First-principles data

crystal  system  method  remark  result
amorphous InGaZnO4  O atom (neighbours Ga at 1.97 Å (which has 4 O), Ga at 1.99 Å (4 O), Ga at 2.02 Å (4 O), Zn at 2.20 Å (5 O); 2.43 Å from the defect) at an O vacancy (charge +2; the missing O was bonded to 1 Ga and 2 Zn; nearest metals Zn at 1.9 Å, Ga at 2.1 Å, Zn at 2.6 Å, Zn at 2.8 Å and Zn at 3.3 Å)  r²SCAN ΔSCF  not checked against measurements; a learned potential made the glass; without the cell's charged background, about 0.2 eV higher per unit of positive charge  O 1s XPS binding energy shift vs. the mean over O atoms in the defect-free film 0.87 eV
alpha-quartz silicon(IV) oxide  defect pair of a Sn-for-Si substitution and an O-site vacancy (Sn_{Si}–V_{O}), charge +2, atom: O with 3 Si at 1.77 to 1.84 Å, 1.8 Å from the defect  HSE06 ΔSCF on r²SCAN geometries  such values missed their lab check; an unsure alignment  O 1s core-level binding energy shift from the defect-free crystal 3.44 eV